compound & symmetry & system & theory & remark & result \\
\hline
zirconium disilicide (ZrSi₂) & Cmcm & P hopping between interstitial positions, at rest P takes a site of Si and pushes that atom out, in the fastest direction, along [100], under 1 bar of P2, as if the solution stayed dilute and no compound formed & PBEsol + harmonic transition-state theory on rescaled r2SCAN geometries and vibrations & not checked against measurements; one saddle of the network is mostly a move of host atoms, with an assumed prefactor; a lower path may have been missed & log10 P (permeability in atoms/m/s, T = 100 °C) -19.9; log10 P (permeability in atoms/m/s, T = 400 °C) -3.2; log10 P (permeability in atoms/m/s, T = 800 °C) 4.6 \\
2H-MoS2 & P63/mmc & C on S's site next to P on S's site, 2H polytype, at the measured lattice, charge -1, C3v symmetry, local vibrational mode: the highest of 2, 2-fold degenerate & GGA-PBEsol & - & ν_harm 695 cm-1 \\
Al(111) with subsurface interstitial H & - & 2.0 H atoms/nm², most stable site 2.15 to 4.3 Å deep & BEEF-vdW on rescaled rev-vdW-DF2 geometries & - & E_abs = E(host + H) − E(host) − ½ E(H₂, gas) 0.78 eV \\
4H-silicon carbide & - & B_C–Fᵢ center, 4H polytype, charge -1, spin 1/2, on the quasi-cubic site of C, about Cs symmetry, nucleus: Si with 3 C at 1.87 to 1.90 Å and 1 B at 1.91 Å, 1.91 Å from the atom with the most spin & r2SCAN on HSE06 geometries & this charge is never the stable one; the isotropic part lacks core polarization & ²⁹Si Fermi contact term -13.1 MHz; anisotropic ²⁹Si hyperfine constant b (A∥ = a + 2b) -7.45 MHz \\